DFT results

Crystal; Case; Method; Result
intermediate of the gas-phase ligand exchange MgCp2 + AlCl3 → MgCpCl + AlCpCl2; S = 0, new bonds formed and old bonds not yet broken; ωB97X-D3(BJ); "entropy minus the summed entropies of the isolated reactants, all at 1 bar and 298 K -159.8 J/(mol K); d(Mg–Cl) of the additional bond between the reactants 2.52 Å; Mg-Cl MBO (additional reactant–reactant bond) 0.38; Hirshfeld charge of the first reactant fragment 0.12 e"
the reactant complex of the gas-phase oxidative addition Ir(Me-amd)(CO)2 + H2O → IrH(Me-amd)(OH)(CO)2; "singlet; Me-amd: N,N'-dimethylacetamidinate"; ωB97X-D3(BJ); "entropy minus the summed entropies of the isolated reactants, all at 1 bar and 298 K -128.4 J/(mol K); Hirshfeld charge of the first reactant fragment 0.03 e"